DFT results

- WVSi2 (space group Pmm2): PET-OMAD-S (machine-learned potential) (remark: without LO-TO splitting) highest Γ-point phonon frequency 446 1/cm